DFT results

When Sn3GeO8 (Immm) (-1.5% [010] uniaxial strain) is calculated with PBE, the volume is 12 Å^3/atom.
We ran PBE+U on the gadolinium titanium boride Gd6Ti2B5 (R-3m) and found that its formation energy per atom is 0.1 eV/atom.
When hexagonal La2O3 (+1% [0001] uniaxial strain) is calculated with PBE, the average transverse strain is -0.243 %.
When the magnesium gold germanide Mg2AuGe (F-43m) is calculated with PBE, the formation energy per atom is -0.1 eV/atom.
We ran PBE on Cu3Ni (Pm-3m) and found that its formation energy per atom is 0.0 eV/atom.
When Ba3Sn2TiO9 (P4/mmm) (-1.6% biaxial strain in the (100) plane) is calculated with PBEsol, the volume is 13 Å^3/atom.
We ran PBEsol on the Cd-Pb-Bi compound CdPbBi2 (P-4m2) (using the CdGeBi2 cell parameters) (remark: doubtful) and found that its average Fermi velocity is 6.530 10⁵ m/s.
We ran r2SCAN on TiHf3CN3 (I4mm) (remark: doubtful: it includes the strain energy of another functional's geometry) and found that its formation energy per atom is -1.8 eV/atom.
When SiSeBr2 (C2/m) is calculated with LDA, the electronic DOS in a window of about ±0.2 eV centered on the Fermi energy is 0.278 states/eV per atom.
We ran PBE+D3(BJ) on TiMoS2Se2 (P3m1) (+1.5% uniaxial strain along [11-20]) and found that its volume is 19 Å^3/atom.
When zinc blende FeN (F-43m) (-0.8% [110] uniaxial strain) is calculated with PBEsol, the ρ_calc is 6.389 g/cm³, the mean NN distance is 1.805 Å, the shortest Fe–X distance (X in the first shell) is 1.805 Å, the maximum first-shell Fe–neighbour separation r_max is 1.808 Å and the average transverse strain is 0.298 %.
We ran PBE+D3(BJ) on the niobium tungsten molybdenum sulfide NbWMoS6 (Cm) (under biaxial strain of +1% in the (100) plane) and found that its maximum first-shell W–neighbour separation r_max is 2.422 Å and its out-of-plane strain normal to (100) is -0.848 %.
In the lab, SiO2 (amorphous) shows an electron mass of 0.5 m_e (film, tunnelling effective mass, thermally grown thin oxide, Fowler-Nordheim tunnelling). When SiO2 (P6222) (+1.5% shear strain between [1-100] and [11-20]) is calculated with PBE+D3(BJ), the effective mass of electrons is 0.53 m_e.
When B19 PdTi (Pmma) is calculated with PBE, the maximum first-shell Pd–neighbour separation r_max is 2.941 Å.
When a nanosheet of hafnium titanium zirconium telluride HfTiZr2Te8 is calculated with r2SCAN (remark: doubtful: it includes the strain energy of another functional's geometry), the formation energy per atom is -1.0 eV/atom.
When Ba2LiScO4 (P4/mmm) is calculated with SevenNet-0 (machine-learned potential) (remark: without LO-TO splitting), the highest Γ-point phonon frequency is 764 cm⁻¹.
When Cd3MgSe2Te2 (P3m1) is calculated with SevenNet-l3i5+D3(BJ) (machine-learned potential), the incompressibility is 43 GPa.
We ran LDA on the aluminum gallium nitride AlGa5N6 (P3m1) and found that its volume is 11 Å^3/atom.
We ran GFN1-xTB (tight binding) on PbSi7C8 (Pm) and found that its volume is 12 Å^3/atom.
When the lithium cobalt chloride Li2CoCl4 (Cmmm) is calculated with PBE (remark: without LO-TO splitting), the highest Γ-point phonon frequency is 361 cm⁻¹.
In experiments on AlN (P63mc), the formation enthalpy is -1.65 eV/atom (298 K, dissociation pressure). We ran PBEsol+D3(BJ) on zinc blende AlN (remark: doubtful: it includes the strain energy of another functional's geometry) and found that its formation energy per atom is -1.5 eV/atom.
When Cu2SiP2 (Pmmm) (at 5 GPa) is calculated with r2SCAN, the lattice parameter a is 3.195 Å, the lattice parameter b is 3.742 Å, the c lattice constant is 6.045 Å, the ρ_calc is 4.989 g/cm³, the mean NN distance is 2.316 Å and the shortest Cu–X distance (X in the first shell) is 2.241 Å.
When the magnesium cadmium zinc oxide MgCdZnO3 (Cm) is calculated with r2SCAN, the volume is 13 Å^3/atom.
We ran r2SCAN on IrCu2Al3 (Cmmm) (+2.4% biaxial strain in the (001) plane) and found that its maximum first-shell Al–neighbour separation r_max is 3.053 Å and its out-of-plane strain normal to (001) is -2.562 %.